Calculated properties

BiSe2 [C2/m] by r2SCAN+D3(BJ) (remark: doubtful) → conduction-band effective mass 0.23 m0
HfSnS4 [C2/c], sheet, 2 layers by HLE17 → conduction-band effective mass 0.55 m0
Pb1 Te2 Zn1 [P3m1, No. 156] by HISS+SOC → conduction-band effective mass 0.11 m0
ordered Au4Si0.5Ge0.5O4 [P-4, No. 81] by WC → conduction-band effective mass 0.81 m0
half-Heusler ZrPdGe by r²SCAN → conduction-band effective mass 0.70 m0
S1 Se1 Sn1 [P6_3mc, No. 186], 2D slab, thickness of 3 layers by LDA → conduction-band effective mass 0.32 m0
Sr8S2TeSe5 [Immm] by r²SCAN → conduction-band effective mass 0.39 m0
Al1 As3 B1 Ga1 [Imm2, No. 44] by r²SCAN (remark: doubtful) → conduction-band effective mass 0.18 m0
Br2 C1 Y2 [R-3m, No. 166], 2D slab, thickness of 3 layers by HSE06+D3 → conduction-band effective mass 0.37 m0
YScCO [C2/m] by r²SCAN (remark: doubtful) → conduction-band effective mass 0.49 m0
W2SeTe3 [Cm] by rVV10 → conduction-band effective mass 0.50 m0
Fe2Sb2SeS [P-1] by r²SCAN (remark: doubtful) → conduction-band effective mass 3.71 m0
Mo1 S6 Sn1 W1 [Cm, No. 8] by r2SCAN+D3(BJ) (remark: doubtful) → conduction-band effective mass 1.05 m0
Be3 Mn1 Se4 [P-43m, No. 215] by PBEsol (remark: not the ground state) → conduction-band effective mass 0.94 m0
Br3 Cl1 H2 Li1 Rb1 [P1, No. 1] by PBEsol → conduction-band effective mass 0.39 m0
B1 Ga1 P2 [Cmmm, No. 65] by mBJ → conduction-band effective mass 0.28 m0
BaSr3Sn2O8 [Cm] by LDA → conduction-band effective mass 0.40 m0
ordered Cd0.6Zn0.4Se0.6S0.4 [Cm, No. 8] by PBEsol+D3(BJ) → conduction-band effective mass 0.09 m0
Al1 As3 Ga2 [Cc, No. 9] by HISS+SOC → conduction-band effective mass 0.17 m0
Hg1 I1 N1 O3 [Pnma, No. 62] by LDA → conduction-band effective mass 0.55 m0
Cu1 Sc1 Sr1 Te3 [Cmcm, No. 63] by r²SCAN → conduction-band effective mass 0.62 m0
Al6 As4 P1 Sb1 [Cm, No. 8] by PBEsol+D3 (remark: doubtful) → conduction-band effective mass 0.31 m0
Lu1 O3 Y1 [R3c, No. 161] by WC → conduction-band effective mass 0.42 m0
ordered CaBiO2I0.5Br0.5 [Pm, No. 6] by PBEsol → conduction-band effective mass 0.63 m0